Computed values

Q: What does PBEsol, on the structure from r2SCAN+U give for BaPb3Fe2Nb2O12 in P4_2nm, tetragonal?
A: The electronic permittivity in PBEsol is 7.74.

Task: estimate the PBEsol, on the structure from r2SCANh result for Tm2W3O12 in Pba2, orthorhombic.
Answer: electronic permittivity in PBEsol 3.32

Task: estimate the PBEsol, on the structure from r2SCAN+rVV10 result for Mn6Sb2S9 in P-31m.
Answer: electronic permittivity in PBEsol 17.46

Task: estimate the PBEsol, on the structure from r2SCAN result for Li2Sr8O(O2)8 in I4/mmm.
Answer: electronic permittivity in PBEsol 3.36